crystal  space group  system  theory  E_surf [J m⁻²]
TiRh4  I4/m  (231) surface  r²SCAN  2.47
(101) CePd2Sn2 surface  P21/m  -  r²SCAN  1.10